Simulation summary

According to LAK + Boltzmann transport with a constant mean free path, α-ThSi2-type LaSi2 (I41/amd) (r2SCAN structure) (remark: the same calculation in r2SCAN missed its lab check) has an ordinary weak-field Hall coefficient at 295 K (negative if electron-like) (field along a) of -2.41 ×10⁻¹⁰ m³/C, an ordinary weak-field Hall coefficient at 295 K (negative if electron-like) (field along c) of 2.07 ×10⁻¹⁰ m³/C and an ordinary weak-field Hall coefficient at 295 K (negative if electron-like) (averaged over directions) of -0.916 ×10⁻¹⁰ m³/C.
According to PBEsol + Boltzmann transport with a constant relaxation time, K4P3 (Cmcm) (r2SCAN-relaxed structure, a < b < c) (remark: the same calculation in r2SCAN missed its lab check on Hall coefficients for a constant mean free path; without dispersion, so weakly bound layers or chains may lie too far apart; a component's sign depends on the scattering that is assumed; so anisotropic that a polycrystal's value can lie far from the mean; numerically unsure, as it hardly conducts in one direction) has an ordinary weak-field Hall coefficient at 295 K (negative if electron-like) (field along a) of 102 ×10⁻¹⁰ m³/C, an ordinary weak-field Hall coefficient at 295 K (negative if electron-like) (field along b) of -22.9 ×10⁻¹⁰ m³/C, an ordinary weak-field Hall coefficient at 295 K (negative if electron-like) (field along c) of 4.70 ×10⁻¹⁰ m³/C and an ordinary weak-field Hall coefficient at 295 K (negative if electron-like) (averaged over directions) of 28.0 ×10⁻¹⁰ m³/C.
At the HSE06 + Boltzmann transport with a constant mean free path level, PdMg3 (P6_3/mmc) (geometry optimized at the r²SCAN level) (remark: the same calculation in r2SCAN missed its lab check; a component's sign depends on the scattering that is assumed) shows an ordinary weak-field Hall coefficient at 295 K (negative if electron-like) (field along a) of -0.226 ×10⁻¹⁰ m³/C, an ordinary weak-field Hall coefficient at 295 K (negative if electron-like) (field along c) of 0.595 ×10⁻¹⁰ m³/C and an ordinary weak-field Hall coefficient at 295 K (negative if electron-like) (averaged over directions) of 0.047 ×10⁻¹⁰ m³/C.
At the LAK + Boltzmann transport with a constant relaxation time level, RbCu4Se3 (P4/mmm) (r2SCAN structure) (remark: the same calculation in r2SCAN missed its lab check on Hall coefficients for a constant mean free path; so anisotropic that a polycrystal's value can lie far from the mean) shows an ordinary weak-field Hall coefficient at 295 K (negative if electron-like) (field along a) of 11.6 ×10⁻¹⁰ m³/C, an ordinary weak-field Hall coefficient at 295 K (negative if electron-like) (field along c) of 3.70 ×10⁻¹⁰ m³/C and an ordinary weak-field Hall coefficient at 295 K (negative if electron-like) (averaged over directions) of 8.99 ×10⁻¹⁰ m³/C.
According to HSE06 + Boltzmann transport with a constant relaxation time, OsTaTe4 (Pmn2_1) (r2SCAN-relaxed structure, a < b < c) (remark: the same calculation in r2SCAN missed its lab check on Hall coefficients for a constant mean free path; without dispersion, so weakly bound layers or chains may lie too far apart; so anisotropic that a polycrystal's value can lie far from the mean) has an ordinary weak-field Hall coefficient at 295 K (negative if electron-like) (field along a) of 47.4 ×10⁻¹⁰ m³/C, an ordinary weak-field Hall coefficient at 295 K (negative if electron-like) (field along b) of 17.0 ×10⁻¹⁰ m³/C, an ordinary weak-field Hall coefficient at 295 K (negative if electron-like) (field along c) of 11.8 ×10⁻¹⁰ m³/C and an ordinary weak-field Hall coefficient at 295 K (negative if electron-like) (averaged over directions) of 25.4 ×10⁻¹⁰ m³/C.
At the r²SCAN + Boltzmann transport with electron-phonon scattering level, hexagonal SnNi3 (remark: this method missed its lab check on Hall coefficients for a constant mean free path; so anisotropic that a polycrystal's value can lie far from the mean) shows an ordinary weak-field Hall coefficient at 295 K (negative if electron-like) (field along a) of -0.659 ×10⁻¹⁰ m³/C, an ordinary weak-field Hall coefficient at 295 K (negative if electron-like) (field along c) of 1.81 ×10⁻¹⁰ m³/C and an ordinary weak-field Hall coefficient at 295 K (negative if electron-like) (averaged over directions) of 0.163 ×10⁻¹⁰ m³/C.
At the HSE06 + Boltzmann transport with a constant relaxation time level, Sn2Ni2La (I4/mmm) (geometry optimized at the r²SCAN level) (remark: the same calculation in r2SCAN missed its lab check on Hall coefficients for a constant mean free path) shows an ordinary weak-field Hall coefficient at 295 K (negative if electron-like) (field along a) of 2.65 ×10⁻¹⁰ m³/C, an ordinary weak-field Hall coefficient at 295 K (negative if electron-like) (field along c) of -1.08 ×10⁻¹⁰ m³/C and an ordinary weak-field Hall coefficient at 295 K (negative if electron-like) (averaged over directions) of 1.41 ×10⁻¹⁰ m³/C.
According to HSE06 + Boltzmann transport with a constant relaxation time, Ru7Lu4Ge6 (Im-3m) (geometry optimized at the r²SCAN level) (remark: the same calculation in r2SCAN missed its lab check on Hall coefficients for a constant mean free path; the mean Hall coefficient's sign depends on the scattering that is assumed) has an ordinary weak-field Hall coefficient at 295 K (negative if electron-like) of 0.319 ×10⁻¹⁰ m³/C.
At the LAK + Boltzmann transport with a constant relaxation time level, Al2Pd5Y (I4/mmm) (geometry optimized at the r²SCAN level) (remark: the same calculation in r2SCAN missed its lab check on Hall coefficients for a constant mean free path; the mean Hall coefficient's sign depends on the scattering that is assumed; so anisotropic that a polycrystal's value can lie far from the mean) shows an ordinary weak-field Hall coefficient at 295 K (negative if electron-like) (field along a) of -5.75 ×10⁻¹⁰ m³/C, an ordinary weak-field Hall coefficient at 295 K (negative if electron-like) (field along c) of 0.773 ×10⁻¹⁰ m³/C and an ordinary weak-field Hall coefficient at 295 K (negative if electron-like) (averaged over directions) of -3.57 ×10⁻¹⁰ m³/C.
According to r²SCAN + Boltzmann transport with a constant relaxation time, L12 Pt3Sc (Pm-3m) (geometry optimized at the r²SCAN level) (remark: this method missed its lab check on Hall coefficients for a constant mean free path) has an ordinary weak-field Hall coefficient at 295 K (negative if electron-like) of 2.11 ×10⁻¹⁰ m³/C.
According to r²SCAN + spin-orbit coupling + Boltzmann transport with a constant relaxation time, Sr3Li4Sb4 (Immm) (r2SCAN-relaxed structure, a < b < c) (remark: the same calculation in r2SCAN missed its lab check on Hall coefficients for a constant mean free path; without dispersion, so weakly bound layers or chains may lie too far apart; a component's sign depends on the scattering that is assumed; so anisotropic that a polycrystal's value can lie far from the mean) has an ordinary weak-field Hall coefficient at 295 K (negative if electron-like) (field along a) of 48.5 ×10⁻¹⁰ m³/C, an ordinary weak-field Hall coefficient at 295 K (negative if electron-like) (field along b) of 233 ×10⁻¹⁰ m³/C, an ordinary weak-field Hall coefficient at 295 K (negative if electron-like) (field along c) of 28.3 ×10⁻¹⁰ m³/C and an ordinary weak-field Hall coefficient at 295 K (negative if electron-like) (averaged over directions) of 103 ×10⁻¹⁰ m³/C.
According to HSE06 + Boltzmann transport with a constant relaxation time, NbRh (P4/mmm) (r2SCAN structure) (remark: the same calculation in r2SCAN missed its lab check on Hall coefficients for a constant mean free path; the lattice has imaginary phonons at 295 K in one or more functionals) has an ordinary weak-field Hall coefficient at 295 K (negative if electron-like) (field along a) of 1.38 ×10⁻¹⁰ m³/C, an ordinary weak-field Hall coefficient at 295 K (negative if electron-like) (field along c) of 1.00 ×10⁻¹⁰ m³/C and an ordinary weak-field Hall coefficient at 295 K (negative if electron-like) (averaged over directions) of 1.25 ×10⁻¹⁰ m³/C.
At the PBEsol + Boltzmann transport with a constant relaxation time level, In2AuCa (Cmcm) (after r2SCAN structural relaxation, unit cell with a < c < b) (remark: the same calculation in r2SCAN missed its lab check on Hall coefficients for a constant mean free path) shows an ordinary weak-field Hall coefficient at 295 K (negative if electron-like) (field along a) of -0.040 ×10⁻¹⁰ m³/C, an ordinary weak-field Hall coefficient at 295 K (negative if electron-like) (field along b) of 4.39 ×10⁻¹⁰ m³/C, an ordinary weak-field Hall coefficient at 295 K (negative if electron-like) (field along c) of 4.47 ×10⁻¹⁰ m³/C and an ordinary weak-field Hall coefficient at 295 K (negative if electron-like) (averaged over directions) of 2.94 ×10⁻¹⁰ m³/C.
At the r²SCAN + Boltzmann transport with a constant relaxation time level, AlPtLu (Pnma) (r2SCAN-relaxed structure, b < a < c) (remark: this method missed its lab check on Hall coefficients for a constant mean free path; the mean Hall coefficient's sign depends on the scattering that is assumed) shows an ordinary weak-field Hall coefficient at 295 K (negative if electron-like) (field along a) of 3.75 ×10⁻¹⁰ m³/C, an ordinary weak-field Hall coefficient at 295 K (negative if electron-like) (field along b) of 3.52 ×10⁻¹⁰ m³/C, an ordinary weak-field Hall coefficient at 295 K (negative if electron-like) (field along c) of 3.72 ×10⁻¹⁰ m³/C and an ordinary weak-field Hall coefficient at 295 K (negative if electron-like) (averaged over directions) of 3.66 ×10⁻¹⁰ m³/C.
According to PBEsol + Boltzmann transport with a constant mean free path, Hf2Ge (I4/mcm) (r2SCAN structure) (remark: the same calculation in r2SCAN missed its lab check; so anisotropic that a polycrystal's value can lie far from the mean) has an ordinary weak-field Hall coefficient at 295 K (negative if electron-like) (field along a) of 3.40 ×10⁻¹⁰ m³/C, an ordinary weak-field Hall coefficient at 295 K (negative if electron-like) (field along c) of 10.6 ×10⁻¹⁰ m³/C and an ordinary weak-field Hall coefficient at 295 K (negative if electron-like) (averaged over directions) of 5.80 ×10⁻¹⁰ m³/C.
At the r²SCAN + Boltzmann transport with a constant relaxation time level, RbAu5 (P6/mmm) (r2SCAN structure) (remark: this method missed its lab check on Hall coefficients for a constant mean free path; a component's sign depends on the scattering that is assumed) shows an ordinary weak-field Hall coefficient at 295 K (negative if electron-like) (field along a) of 0.598 ×10⁻¹⁰ m³/C, an ordinary weak-field Hall coefficient at 295 K (negative if electron-like) (field along c) of -2.21 ×10⁻¹⁰ m³/C and an ordinary weak-field Hall coefficient at 295 K (negative if electron-like) (averaged over directions) of -0.337 ×10⁻¹⁰ m³/C.